Calculated properties

Zr2RuPtNi2Si4 (C222)
functional: DFT (PBEsol)
calculated band gap: 0.00 eV